harmonic phonons in HSE06 (as a correction to r2SCAN's) run on K2PoF6 (P-31m) finished: lowest zone-center optical phonon frequency (HSE06, imaginary shown as negative) = 29 cm-1, highest Γ-point phonon frequency without LO-TO splitting (HSE06) = 519 cm-1, HSE06 frequency of the lowest cell-doubling zone-boundary mode (imaginary modes shown as negative) = 29 cm-1, minimum phonon frequency ω_min from the HSE06 hybrid functional (negative if imaginary, otherwise 0) = 0 cm-1, phonon ω_max (HSE06) = 521 cm-1, HSE06 mean phonon frequency ⟨ω⟩ = 186 cm-1
harmonic phonons in HSE06 (as a correction to r2SCAN's) run on LiCa2NpO6 (P21/c), element: Np finished: lowest zone-center optical phonon frequency (HSE06, imaginary shown as negative) = -33 cm-1, highest Γ-point phonon frequency without LO-TO splitting (HSE06) = 762 cm-1, HSE06 frequency of the lowest cell-doubling zone-boundary mode (imaginary modes shown as negative) = -77 cm-1, minimum phonon frequency ω_min from the HSE06 hybrid functional (negative if imaginary, otherwise 0) = -77 cm-1, phonon ω_max (HSE06) = 765 cm-1